At the PBEsol level, ordered SrTe0.75S0.25 (space group Pm-3m) shows a mean electronic relative permittivity of 5.938, a long-wavelength refractive index (mean over directions) of 2.437 and a birefringence (extraordinary less ordinary index) of 0.000.